Formula; Symmetry; Case; Theory; Remark; Result
fcc Ag; -; [110]–[001] shear strain: +1.5%; EAM (force field); -; "strain energy 0.682 meV atom⁻¹; σ_shear 0.852 GPa"
hcp Zn; -; (11-20)-plane biaxial strain: +3%; GGA-PBEsol; doubtful; strain energy 14.02 meV atom⁻¹
zinc-blende ZnSe; -; (001)-plane biaxial strain: +2.25%; PET-MAD-S 1.6 (machine-learned potential); -; "strain energy 5.751 meV atom⁻¹; average in-plane normal stress (+ tensile, − compressive) 1.732 GPa"
GaBAs2; P-4m2; -3.6% uniaxial strain along [110], other dimensions held; GGA-PBE; -; "strain energy 11.17 meV atom⁻¹; tension-positive uniaxial stress -5.415 GPa"
rock-salt SrSe; Fm-3m; +3% biaxial strain in the (001) plane, other dimensions held; PET-OMat-S (machine-learned potential); -; "strain energy 16.70 meV atom⁻¹; average in-plane normal stress (+ tensile, − compressive) 2.643 GPa"
MgCdS2; P-4m2; +3% biaxial strain in the (001) plane, other dimensions held; PET-OMAD-S (machine-learned potential); -; "strain energy 15.34 meV atom⁻¹; average in-plane normal stress (+ tensile, − compressive) 3.283 GPa"
sphalerite (ZnS); -; (001)-plane biaxial strain: -1.2%; Stillinger-Weber (force field); -; "strain energy 1.708 meV atom⁻¹; average in-plane normal stress (+ tensile, − compressive) -1.220 GPa"
fluorite-type PtGa₂; Fm-3m; biaxially strained by -3% in the (110) plane, cell otherwise fixed; GGA-PBEsol; doubtful; strain energy 30.55 meV atom⁻¹
B₂NP; P3m1; +2.4% strain along [1-100], no Poisson relaxation; PET-OMAD-S (machine-learned potential); -; "strain energy 5.669 meV atom⁻¹; tension-positive uniaxial stress 8.171 GPa"
rhombohedral Sb; R-3m; (10-10)-plane biaxial strain: -2.25%; GGA-PBEsol; -; "strain energy 6.542 meV atom⁻¹; average in-plane normal stress (+ tensile, − compressive) -1.668 GPa"
zinc-blende CdTe; F-43m; (001)-plane biaxial strain: +3%; PET-OMAD-S (machine-learned potential); -; "strain energy 7.135 meV atom⁻¹; average in-plane normal stress (+ tensile, − compressive) 1.050 GPa"
cubic diamond (C); -; (001)-plane biaxial strain: +0.8%; RPBE; -; "strain energy 2.077 meV atom⁻¹; average in-plane normal stress (+ tensile, − compressive) 8.757 GPa"
zinc-blende AlP; -; biaxially strained by +2% in the (001) plane, cell otherwise fixed; GFN1-xTB (tight binding); -; "strain energy 7.829 meV atom⁻¹; average in-plane normal stress (+ tensile, − compressive) 2.797 GPa"
rock-salt LuS; Fm-3m; +0.75% biaxial strain in the (001) plane; PET-OMat-S (machine-learned potential); -; "strain energy 1.563 meV atom⁻¹; average in-plane normal stress (+ tensile, − compressive) 1.683 GPa"
TiSiC₂; R3m; biaxially strained by +2% in the (0001) plane, cell otherwise fixed; PET-MAD-S 1.6+D3(BJ) (machine-learned potential); -; "strain energy 12.71 meV atom⁻¹; average in-plane normal stress (+ tensile, − compressive) 8.361 GPa"
α-quartz SiO2; P3121; +3% biaxial strain in the (0001) plane, other dimensions held; PBE+D3; -; "strain energy 6.874 meV atom⁻¹; average in-plane normal stress (+ tensile, − compressive) 2.788 GPa"